First-principles data

r²SCAN+rVV10 run on triclinic C10H14MnN4O8 (space group P-1, no. 2) finished: elastic constant C44 = 14.6 GPa, elastic constant C55 = 10.4 GPa, elastic constant C66 = 12.1 GPa, elastic constant C14 = 4.3 GPa, elastic constant C15 = -6.1 GPa, elastic constant C16 = -5.8 GPa
DFT (r2SCAN) run on orthorhombic Pd2RhTe2 (space group Ibam, no. 72) finished: elastic constant C44 = 47.9 GPa, elastic constant C55 = 0.3 GPa, elastic constant C66 = 54.4 GPa
DFT (r2SCAN) run on monoclinic K2Pt(H2O2)(CN)4 (space group C2/c, no. 15) finished: elastic constant C44 = 6.3 GPa, elastic constant C55 = 8.4 GPa, elastic constant C66 = 8.4 GPa, elastic constant C15 = 1.1 GPa, elastic constant C25 = -2.9 GPa, elastic constant C35 = -1.7 GPa
DFT (r2SCAN) run on orthorhombic Ba2SrCa3 (space group Cmmm, no. 65) finished: elastic constant C11 = 15.1 GPa, elastic constant C12 = 12.5 GPa, elastic constant C13 = 11.5 GPa, elastic constant C22 = 11.9 GPa, elastic constant C23 = 11.5 GPa, elastic constant C33 = 15.4 GPa